First-principles data

heavily bismuth-doped Si3Ge (P-4m2) with 12.5% germanium-site substitution (1.5×10²¹ cm⁻³), ordered-alloy model without spin-orbit coupling, periodic arrangement of neutral dopant atoms, undoped bulk r2SCAN cell dimensions by r²SCAN (remark: not checked against measurements) → scattering potential of the dopant for conduction electrons (product of cell volume and r.m.s. matrix element, wave vector change 1.14 Å⁻¹, 0.20 eV from the band edge) 120 eV Å³
lone Au atom on a substrate-free h-BN monolayer with a four-atom hole left by taking out one B and its three nearest neighbours, adsorption geometry, 68-atom sheet under periodic boundary conditions by r2SCAN+rVV10 → E_HOMO vs. vacuum level on the side with the atom -4.06 eV, LUMO energy relative to the vacuum level on the atom's side -2.54 eV
Ti_Mo in free-standing monolayer 2H-MoTe2 by r2SCAN+rVV10+SOC (remark: such values missed their lab check) → double acceptor level (-/2-) above E_v 1.05 eV, double acceptor level (-/2-) below E_c -0.01 eV, position of the -1/-2 defect transition level relative to E_vac -3.90 eV
zinc-blende aluminum arsenide, substitutional molybdenum impurity at the aluminum site (Mo_Al), 1 × 10^20 defects per cm^3, each with charge +1 and 2 unpaired electrons, no phonon scattering by free carriers by PBEsol (partly with r2SCAN force constants) + T-matrix and Boltzmann transport (remark: the same calculation in r2SCAN missed its lab check on dopants that give free carriers; the defect's scattering is probably a little low; leaves out scattering by the defect's spin or reorientation) → mean phonon scattering rate at 0.5 THz due solely to defect-induced IFC changes 0.018 ns⁻¹, mean phonon scattering rate at 1 THz due solely to defect-induced IFC changes 0.34 ns⁻¹, mean phonon scattering rate at 1.5 THz due solely to defect-induced IFC changes 2.2 ns⁻¹, mean phonon scattering rate at 2 THz due solely to defect-induced IFC changes 12 ns⁻¹, mean phonon scattering rate at 3 THz due solely to defect-induced IFC changes 40 ns⁻¹, mean phonon scattering rate at 4 THz due solely to defect-induced IFC changes 45 ns⁻¹
amorphous indium-gallium oxide (3:1 In:Ga), In atom (bonded to 5 O at 2.09 to 2.32 Å), quenched structure 4, no defects by r2SCAN with semicore states (remark: such values missed their lab check, which had only other elements; a learned potential made the glass) → quadrupole coupling constant C_Q of ¹¹⁵In -137 MHz
amorphous indium-zinc oxide (1:3 In:Zn), O atom (bonded to 1 In and 3 Zn; 3.99 Å from the defect) at interstitial H (charge -1; as H on metal; nearest metals Zn at 1.7 Å, Zn at 1.7 Å, In at 2.6 Å, Zn at 2.8 Å and Zn at 3.0 Å) by r²SCAN (remark: not checked against measurements; a learned potential made the glass; usually not the lowest form at this charge; includes a lasting rearrangement of the glass; without the cell's charged background, about 0.2 eV higher per unit of positive charge; with the core hole its sign may differ) → initial-state contribution to the O 1s binding energy shift from the average over O atoms in the defect-free film 0.07 eV, initial-state oxygen 1s core-electron binding energy minus that of the same atom without the defect -0.01 eV
Cu at the Σ5 [001] symmetric tilt grain boundary with (210) boundary plane in fcc Rh, dopant on Rh site, 1.24 dopant atoms/nm² by r2SCAN + Landauer transport (remark: this method missed its lab check on pure metals' clean boundaries; may not be converged) → excess specific resistance relative to the clean boundary 0.045 fΩ m², RA 0.354 fΩ m², mean probability of electron backscattering at the interface 45.5 %, Landauer conductance per unit area 1.284 ×10¹⁵ S/m²
gaseous Cu(PF3)⁻, singlet, anion of: (trifluorophosphine)copper by ωB97X-D3(BJ) → Cu partial atomic charge (Hirshfeld) -0.57 e, sum of Hirshfeld atomic charges over the PF₃ ligand -0.43 e
the gas-phase ion-pair formation e⁻ + SnMe(OMe)2 → SnMe(OMe)⁻ + OCH3⁺ (rearranged) + e⁻ by B2GP-PLYP-D3(BJ)//ωB97X-D3(BJ) (remark: not checked against measurements) → thermochemical reaction threshold ΔE(0 K) 8.34 eV
amorphous TiO2 with 4.1 OH per nm², TiCl4 adsorbed on a full inhibitor layer of bis(dimethylamino)dimethylsilane (bound by SiMe2(NMe2)2 + H* → SiC4H12N* + C2H7N; 2.0 per nm²), less one molecule per cell,, 1.46 nm² cell by transition-state theory on HSE06-D3(BJ)//r2SCAN+rVV10 (remark: not checked against measurements; one patch of a glass that a learned potential made; with estimated vibrations) → Arrhenius desorption activation energy of the intact molecule at 250 °C 1.23 eV, log10 of the molecular desorption rate constant in s⁻¹ at 150 °C 2.3, log10 of the molecular desorption rate constant in s⁻¹ at 250 °C 5.2, log10 of the molecular desorption rate constant in s⁻¹ at 350 °C 7.1
cubic gold (Fm-3m, No. 225), vacancy-trapped oxygen, vacancies in thermal equilibrium, O2 partial pressure of 1 bar, neglecting compound formation by r2SCAN+rVV10 on rescaled r2SCAN geometries (remark: not checked against measurements) → log10 of the oxygen solubility (atoms per host atom) at 100 °C -20.4, log10 of the oxygen solubility (atoms per host atom) at 400 °C -12.8, log10 of the oxygen solubility (atoms per host atom) at 800 °C -9.2
amorphous SiO2 with 4.1 OH/nm², reaction [C2H3O2]* + Mo(NtBu)2(NMe2)2 → NMe2* + [C2H3O2]Mo(NtBu)2(NMe2) (Mo(NtBu)2(NMe2)2 = bis(tert-butylimido)bis(dimethylamido)molybdenum) at a full inhibitor layer of acetic acid (bound by AcOH + OH* → C2H3O2* + H2O; 3.4 per nm²), cell footprint 1.45 nm², gas pressure set to 10 Pa by transition-state theory on ωB97M-V//r2SCAN+rVV10 (remark: not checked against measurements; from a constrained structure, not a true saddle; one patch of a glass that a learned potential made; the slab has a lower form; with estimated vibrations) → log10 of the net rate per site in s⁻¹ at 150 °C, ignoring competing reactions -7.4, log10 of the net rate per site in s⁻¹ at 250 °C, ignoring competing reactions -6.8, log10 of the net rate per site in s⁻¹ at 350 °C, ignoring competing reactions -6.4
HF + SiF(OH)2(OSiF3) → SiF4 + SiF(OH)3 (in water), undissociated solutes at 1 mol L⁻¹ in pure water, no explicit solvent molecules by ωB97M-V/SMD//B3LYP-D4 (remark: checked against only a few measurements; the continuum hydrates HF too weakly) → Δ_rG(25 °C) -16.0 kJ/mol, electronic reaction energy ΔE -7.9 kJ/mol
bulk crystalline CuI (F-43m), etch reaction CuI(s) + 2 CO(g) → CuI(CO)2(g) by r2SCAN+rVV10 → energy change of the overall reaction per etched atom -0.11 eV
the gas-phase ligand exchange MoF6 + BCl3 → MoClF5 + BCl2F by CCSD(T)//ωB97X-D3(BJ) (remark: not checked against measurements; its basis overbinds saddles with such heavy atoms, so the barrier is probably too low) → enthalpy of the singlet transition state for step 2 of 2 relative to the separated reactants at 298 K 39.0 kJ/mol
the reaction (EtCp)* + O* → cyclo[C(CH2CH2)CHCHCHCH]* + OH* on Mo(110) by harmonic transition-state theory on RPBE//rev-vdW-DF2 → log10(k_f/s⁻¹) at 200 °C, per site at unit coverages -4.7, log10(k_f/s⁻¹) at 300 °C, per site at unit coverages -1.8, log10(k_f/s⁻¹) at 400 °C, per site at unit coverages 0.3, 300 °C reverse rate constant per site at unit coverages, log10(k/s⁻¹) 7.5
4H-silicon carbide, boron in an interstitial position (B_i), 4H host, orientation-averaged, 1×10²⁰ defects per cm³ in charge state +1, scattering by free electrons and holes omitted by r2SCAN + T-matrix and Boltzmann transport (remark: this method missed its lab check on dopants that give free carriers; the defect's scattering is probably a little low) → suppression of the phonon thermal conductivity at 300 K 37 %, extra thermal resistivity at T = 300 K 1.4 m K/kW
SiH(a) → H(a) + Si(a) on the CoSi2(111) surface terminated by Si by harmonic transition-state theory on optB88-vdW//rev-vdW-DF2 (remark: the same calculation in rev-vdW-DF2 missed its lab check on barriers) → decadic logarithm of the forward rate coefficient in s⁻¹ at 200 °C 5.0, decadic logarithm of the forward rate coefficient in s⁻¹ at 300 °C 6.5, decadic logarithm of the forward rate coefficient in s⁻¹ at 400 °C 7.5, 300 °C reverse rate constant per site at unit coverages, log10(k/s⁻¹) 6.4
(0001)-oriented wurtzite GaN between short-circuited oxygen-terminated IrO2(101) electrodes, 8 cation planes thick, rutile IrO2 strained to fit the film, single domain, planes counted from the interface that the polarization points away from by r2SCAN+rVV10 (remark: not checked against measurements; the electrode is strained by up to 5.6%; an interface reacted) → Bader charge averaged over the cations in cation plane 7 1.61 e, Bader charge averaged over the cations in cation plane 8 1.57 e
the reaction SiH2N(C(CH3)(NCH3))(CH3)* → Me-amd* + SiH2* on Sc/Si-terminated ScSi(010) (axes c < a < b), Me-amd: N,N'-dimethylacetamidinate by RPBE//rev-vdW-DF2 (remark: not checked against measurements; the program warned about an electronic state) → ΔE_rxn (species adsorbed separately) -1.07 eV
In2O3 (amorphous), O atom (of a hydroxyl; neighbours In at 2.23 Å (which has 6 O), In at 2.28 Å (6 O), In at 2.29 Å (6 O); H at 0.986 Å; 0.99 Å from the defect) at interstitial H (charge +1; as a hydroxyl; nearest metals In at 2.9 Å, In at 2.9 Å, In at 2.9 Å, In at 3.1 Å and In at 3.1 Å), 1 eV broadening applied, energy calibrant: measured ZnO peak by r2SCAN with half a core hole (remark: not checked against measurements; a learned potential made the glass) → X-ray absorption cross-section σ at O K-edge peak 1 of 2 0.96 Mb, O K-edge absorption cross section at the 2nd of 2 peaks 1.28 Mb
oxygen vacancy in amorphous In–Ga–Zn–O (In:Ga:Zn = 3:2:1), E_F at the CBM, referenced to ½O2 by HSE (remark: a learned potential made the glass; not checked against measurements) → standard deviation of the defect formation energy across sites (q = +2) 0.57 eV
AlCl3 on clean β-Ga2O3(010), intact molecule, surface coverage 0.73 nm^-2 by HSE06-D3//r2SCAN+rVV10 (remark: not checked against measurements; counts from the monomer, though the vapour can be largely dimers; the surface is metastable, as it has a lower form; at best metastable, as a reacted form is lower in r2SCAN+rVV10) → adsorption energy, defined as E(adsorbate/surface) − E(surface) − E(free adsorbate) -3.73 eV
fragmentation of adsorbed SiH2CH3 into CH3 and SiH2 adspecies on Si-terminated NiSi2(111) by r2SCAN+rVV10//rev-vdW-DF2 (remark: not checked against measurements) → ΔE_rxn (species adsorbed separately) -0.16 eV
beta-Si3N4 (P63/m), C on Si's site next to a vacancy of N, charge -2, spin 1/2, on the N site with 3 Si at a mean 1.74 Å, about C1 symmetry, nucleus: N with 1 C at 1.45 Å and 2 Si at 1.72 to 1.75 Å, 1.45 Å from the atom with the most spin by PBEsol on HSE06 geometries → isotropic ¹⁴N hfcc 1.28 MHz, ¹⁴N dipolar HFCC A_dip (A∥ = A_iso + 2A_dip) 1.49 MHz, C_Q(¹⁴N) -3.18 MHz, site spin magnetisation (Voronoi-cell integration) 0.041 electrons
sapphire (aluminum oxide), substitutional phosphorus impurity at the aluminum site (P_Al), defects of charge +2 at 1×10²⁰ cm⁻³, no scattering by free electrons or holes, mean over crystal directions by r2SCAN + T-matrix and Boltzmann transport (remark: this method missed its lab check on dopants that give free carriers; the defect's scattering is probably a little low) → suppression of the phonon thermal conductivity at 300 K 11 %, extra thermal resistivity at T = 300 K 3.1 m K/kW
gaseous BH2(SMe), name: (methanethiolato)borane by PBE0-D3(BJ)//ωB97X-D3(BJ) (remark: not checked against measurements) → IE_v 10.07 eV, adiabatic ionisation energy 9.59 eV
reaction Al(Me-amd)* → Al* + Me-amd* on Al-terminated θ-CuAl2(001), Me-amd: N,N'-dimethylacetamidinate by rev-vdW-DF2 (remark: this method missed its lab check) → forward activation barrier from the adsorbed reactant 0.37 eV
InGaZnO4 (amorphous), O atom (of a hydroxyl; neighbours Zn at 2.04 Å (which has 5 O), Ga at 2.17 Å (6 O), In at 2.32 Å (6 O); H at 0.986 Å; 0.99 Å from the defect) at interstitial H (charge +1; as a hydroxyl; nearest metals Zn at 2.2 Å, In at 2.6 Å, Ga at 2.7 Å, In at 2.8 Å and Ga at 2.9 Å) by HSE06 ΔSCF on r2SCAN geometries (remark: a learned potential made the glass; without the cell's charged background, about 0.2 eV higher per unit of positive charge) → ΔE_B(O 1s) with respect to the pristine-film O average 1.19 eV
Yb-substituted wurtzite AlN (16.7% cation-site substitution), fully relaxed, single Al40Yb8N48 SQS by r2SCAN+rVV10 (remark: this method missed its lab check) → kt² 11.1 %
Mg single atom + V_S(top) + V_S(bottom), nearest pair, in free-standing 1T-TiS2 monolayer by HSE06+rVV10 on r2SCAN+rVV10 geometries (remark: the same calculation in r2SCAN+rVV10 missed its lab check; the empty opening is metastable) → E_ads at the most favorable site, referenced to the isolated atom, positive for binding 2.19 eV, transition-state energy for penetration relative to the free atom -0.95 eV, energy at the global minimum site vs. adatom on the pristine sheet 0.15 eV, saddle-point energy for permeation through the sheet, relative to an adatom on the pristine sheet 1.39 eV
Lu-doped ZnO (P63mc, 6.25% of Zn sites substituted, 2.6×10²¹ cm⁻³), r2SCAN cell size and shape kept as before doping, periodically spaced neutral dopants, local point group 3m by r²SCAN (remark: not checked against measurements) → average bond length around Lu 2.059 angstrom, length of the shortest bond to lutetium 2.054 angstrom, maximum Lu–ligand bond length 2.073 angstrom, off-site displacement of the lutetium atom 0.05 angstrom, mean nearest-neighbour distance at the substitution site in the pristine host 1.973 angstrom